Computed values

Formula; Space group; System; Functional; Remark; Result
4H-SiC; No. 186; Al–B defect pair (AlSi–BC), 4H polytype, charge -1, spin 1/2, on the hexagonal site of Si and the quasi-cubic site of C, about Cs symmetry, nucleus: Si with 3 C at 1.89 to 1.91 Å and 1 B at 1.91 Å, 1.91 Å from the atom with the most spin, mean of 2 alike; PBEsol on HSE06 geometries; -; net spin on the atom (in its Voronoi cell) 0.021 electrons
reaction MoCp(CO)(NO)* → Mo(CO)(NO)* + (Cp)* on Mo(111); -; -; rev-vdW-DF2; DFT didn't follow the whole path; "Mo-C distance in the transition state (breaking bond) 2.30 Å; magnitude of the transition state's imaginary frequency (rigid slab) 105 cm-1; net Bader charge on the adsorbate in the transition state -2.29 e; zero-point correction to the forward barrier -0.14 eV"
single Mn adatom at a square-microfacet (A-type) step on the Rh(111) surface; -; -; r²SCAN+rVV10; "this method missed its lab check on barriers; the slab's magnetism may be an artefact"; "hopping barrier on the upper terrace 0.111 eV; hopping barrier along the step's foot 0.414 eV; barrier for descending the step by a hop, from its upper edge 0.461 eV; Ehrlich-Schwoebel barrier by a hop (descent saddle less terrace saddle) 0.509 eV; barrier for descending the step by exchange, from its upper edge 0.702 eV; Ehrlich-Schwoebel barrier by exchange (descent saddle less terrace saddle) 0.751 eV"
tin at a Σ5 coincidence-site-lattice symmetric tilt boundary in fcc Ir, (310) plane and [001] tilt axis; -; 1.07 at/nm² of solute; RPBE; the same calculation in r2SCAN missed its lab check; segregation energy from its most stable site in bulk Ir (negative if bound) (most stable site) -1.14 eV
α-cristobalite SiO2(101) with 2.4 OSiMe3 and 2.4 OH per nm²; -; one impact of a neutral 25 eV Ar atom, incident along the normal, aimed at a point 0.1 Å from the highest Si atom, on a line that passes 0.87 Å from H 2.2 Å above the top and 1.28 Å from C 1.2 Å above the top, slab at 0 K, depths below the host's highest atom, negative above it; r²SCAN molecular dynamics; one trajectory, not a mean; "distance from the projectile to its nearest atom (at 1.2 fs) 2.98 Å; distance from the projectile to its nearest atom (at 7.1 fs) 2.37 Å; distance from the projectile to its nearest atom (at 13 fs) 1.83 Å; distance from the projectile to its nearest atom (at 19 fs) 1.52 Å; distance from the projectile to its nearest atom (at 26 fs) 2.08 Å; distance from the projectile to its nearest atom (at 33.1 fs) 1.93 Å"
rock salt-type Al₀.₆₇Sc₀.₃₃N:Zn,Si (8.33% Zn, 8.33% Si, relative to all cations); -; unstressed, disorder represented by a single Al₂₄Sc₁₆Si₄Zn₄N₄₈ quasirandom cell; r²SCAN+rVV10; this method missed its lab check; energy relative to the wurtzite phase 182.3 meV per formula unit
one NO molecule on a suspended 1H-MoS₂ monolayer with a MoS₆ vacancy (one Mo plus its six S neighbours); -; -; RPBE-D3(0) on r²SCAN+rVV10 geometries; "r2SCAN+rVV10 missed its lab check on the few such cases measured; the molecule can also react with the sheet"; adsorption energy (in its physisorption well, negative if bound) -0.174 eV
F-terminated α-Al₂O₃(0001) (10.2 F/nm²); -; reaction Al(OH)* + F* + H2O(g) → Al(OH)2* + HF(g) at a top Al atom (originally bonded to 3 F and 3 O), rebuilt surface, 1.37 nm² simulation cell; r²SCAN+rVV10; "not checked against measurements; the surface has many rebuilt forms, and lower ones may exist"; reaction energy of the ligand's uptake 0.11 eV
the reaction AlCl3* → AlCl2* + Cl* on Al-terminated NiAl(100); -; -; harmonic transition-state theory on r²SCAN+rVV10//rev-vdW-DF2; the same calculation in rev-vdW-DF2 missed its lab check on barriers; "log10 of the forward rate constant in s⁻¹ (200 °C) 9.5; log10 of the forward rate constant in s⁻¹ (300 °C) 10.1; log10 of the forward rate constant in s⁻¹ (400 °C) 10.5; log10 of the backward rate constant in s⁻¹ (300 °C, per site at unit coverages) 9.9; log10 of the reaction probability per collision from the gas (300 °C) 0.0"
structurally rearranged model of a-Si₃N₄ with F and NH species; -; one impact of a neutral 50 eV Ar atom, incident at 75° from the normal, on a line that passes 1.95 Å from F 0.4 Å below the top and 1.99 Å from H 0.7 Å above the top, slab at 0 K, depths below the host's highest atom, negative above it; r²SCAN molecular dynamics; "one trajectory, not a mean; a learned potential made the glass"; "kinetic energy of the projectile (at 0.8 fs) 50.01 eV; kinetic energy of the projectile (at 5 fs) 49.96 eV; kinetic energy of the projectile (at 9.2 fs) 49.91 eV; kinetic energy of the projectile (at 13.4 fs) 49.90 eV; kinetic energy of the projectile (at 17.6 fs) 49.93 eV; kinetic energy of the projectile (at 21.8 fs) 49.95 eV"
the aqueous conversion of [Ni(C2H4NO2)3]⁻ (octahedral, triplet, ligand bound by 3 amine N and 3 carboxyl O) to [Ni(C2H4NO2)3(H2O)]⁻ (octahedral, triplet, ligand bound by 3 amine N and 2 carboxyl O); -; "balanced by liquid water; ligand, in any protonation state: glycinate"; r²SCAN-D4/SMD//B3LYP-D4 with no outer waters; not checked against measurements; standard Gibbs energy change at 25 °C 20.6 kJ/mol
amorphous In-Ga-Zn oxide (In:Ga:Zn = 3:1:1); -; "In atom (bonded to 5 O; 3.69 Å from the defect) at an O vacancy (charge 0; the missing O was bonded to 2 In and 2 Zn; nearest metals Zn at 1.4 Å, Zn at 1.5 Å, In at 2.4 Å, In at 2.6 Å and Zn at 3.6 Å)"; r²SCAN; "not checked against measurements; a learned potential made the glass; with the core hole its sign may differ"; "initial-state In 1s binding-energy shift (relative to its element's mean in the defect-free film) 0.03 eV; initial-state In 1s binding-energy shift (relative to the same atom without the defect) 0.01 eV"
(0001) slab in vacuum with 6 cation layers cleaved from bulk wurtzite GaN (space group P6_3mc); -; 2×2 cell of 35 Å², 1 N³⁻ adsorbed on the positive-polarization face and 1 N³⁻ vacancies on the negative-polarization face; r²SCAN+rVV10; not checked against measurements; "spacing between cation layers 1 and 2 (counted from the polarization's positive face) 2.609 Å; spacing between cation layers 2 and 3 (counted from the polarization's positive face) 2.595 Å; spacing between cation layers 3 and 4 (counted from the polarization's positive face) 2.591 Å; spacing between cation layers 4 and 5 (counted from the polarization's positive face) 2.592 Å; spacing between cation layers 5 and 6 (counted from the polarization's positive face) 2.590 Å"
TiAl; P4/mmm; L10 structure, in tension along [100], other stresses relaxed; r²SCAN; "run without spin, though a magnetic state lies lower at the highest stress; past the first instability in r2SCAN"; "shortest Ti-Ti distance (among the unstrained crystal's neighbours, at the highest stress) 3.09 Å; longest Ti-Ti distance (among the unstrained crystal's neighbours, at the highest stress) 3.09 Å; shortest Al-Al distance (among the unstrained crystal's neighbours, at the highest stress) 3.09 Å; longest Al-Al distance (among the unstrained crystal's neighbours, at the highest stress) 3.09 Å; shortest Ti-Al distance (among the unstrained crystal's neighbours, at the highest stress) 2.71 Å; longest Ti-Al distance (among the unstrained crystal's neighbours, at the highest stress) 2.95 Å"
hydroxylated rutile SnO2(110), with 4.7 terminal OH and 4.7 bridging OH per nm²; -; "C atom (in C2H6In; bonded to 3 H and In; one of 2 alike) of the adsorbed product of the step O-H* + InMe3 → O-InMe2* + CH4, coverage 0.78 per nm²"; HSE06 ΔSCF on r²SCAN+rVV10 geometries; "not checked against measurements; the product may have lower forms"; core-level C 1s binding-energy shift (relative to C bonded to 3 H and In in gaseous InMe3) -0.55 eV
MgCl2(10-14); -; ligand transfer Cl* + BBr3 → Br* + BClBr2, which hands Br to a top Mg atom (originally bonded to 5 Cl), 1.56 nm² cell; rev-vdW-DF2//r²SCAN+rVV10; "r2SCAN+rVV10 missed its lab check on barriers; a lower path may exist; the saddle may be that of another motion"; "activation barrier (from the adsorbed state) 1.25 eV; transition-state energy (relative to the separated reactants) 0.70 eV; reverse barrier (from an intermediate) 1.17 eV; overall barrier (largest rise from any state to a later one, desorption included) 1.25 eV"